Computed values

Task: estimate the rev-vdW-DF2 result for the transition state for diffusion of F into the Si/Ti-terminated C54-TiSi2(131) surface (axes a < b < c, the most weakly bound atom of an adsorbed layer of 5.4 F atoms/nm² (4 per cell), with the others left on the surface, between its most stable site on the surface and that up to 2.15 Å deep) (remark: the saddle leads to a state with a displaced host atom).
Answer: ν⊥(F) (lower of two modes perpendicular to the path, fixed host) 255 cm^-1 and F local vibrational mode (LVM) frequency, higher of two normal to the migration path, host frozen 431 cm^-1